formula; symmetry; case; functional; remark; calculated Eg (direct) [eV]
C8H7BrO2; P-1; +2% biaxial strain in the (001) plane; HSE06+D3(BJ); -; 3.476
SnHgAg₂STe₃; Cm, monoclinic; under biaxial strain of -0.8% in the (010) plane; PBEsol0; doubtful; 0.916